First-principles data

## AlAu$_2$Ba (P6$_3$/mmc, no. 194)
r2SCAN meta-GGA results
Ba 5d projected DOS at the Fermi level (states/eV per Ba atom): 0.47
Au 5d projected DOS at the Fermi level (states/eV per Au atom): 0.074
Al 3p projected DOS at the Fermi level (states/eV per Al atom): 0.60

## Mg3Ru2IrSn3 (P-62m)
r2SCAN meta-GGA results
plasma energy ħω_p: 3.73 eV
Fermi velocity v$_F$ (rms): 4.66 ×10⁵ m/s
ρ$_0$ × λ: 17.5 ×10⁻¹⁶ Ω m²
minimum plasma frequency: 3.14 eV
largest intraband plasma frequency: 4.00 eV
ρ × λ (best axis): 15.7 ×10⁻¹⁶ Ω m²